revPBE run on ScN (scandium nitride) in P6_3mc, on the lattice of GaN finished: calculated band gap = 2.87 eV; vs expt.: unstrained ScN (Fm-3m): band gap = 0.9 eV
r2SCAN run on HfSe2 in P21/c, -2% biaxial strain in the (100) plane finished: calculated band gap = 0.94 eV; vs expt.: unstrained HfSe2 (phase not stated): band gap = 1.13 eV (single crystal, 298 K, indirect, E perpendicular to c, optical transmission)
PBE run on MgFeAu in Amm2, at 5 GPa finished: calculated band gap = 0.00 eV
PBEsol run on Dy2Hf2O7 pyrochlore, +1% uniaxial strain along [110] finished: calculated band gap = 0.00 eV
LDA run on β-nickel monoaluminide, at 4.5 GPa finished: calculated band gap = 0.00 eV; vs expt.: NiAl (CsCl structure, Pm-3m) at ambient pressure: band gap = 0 eV (metallic, no gap)
GW (G0W0 from PBE) run on KCl (potassium chloride), -3.6% biaxial strain in the (001) plane finished: calculated band gap = 8.02 eV; vs expt.: unstrained KCl (rock salt, Fm-3m): band gap = 8.7 eV (mostly low-temperature values)
RPBE run on InGa2As3 in P3m1 finished: calculated band gap = 0.00 eV
r2SCAN run on ScAuC2 in P4/nmm finished: calculated band gap = 0.00 eV